DFT results

In3GaP2As2 (space group R3m, rhombohedral) by PET-OMAD-S (machine-learned potential) => arithmetic mean of the Voigt and Reuss shear moduli 28.81 GPa, polycrystalline Young's modulus (Hill) 74.62 GPa, C11 104.8 GPa, C12 40.85 GPa, C13 35.39 GPa, C33 113.3 GPa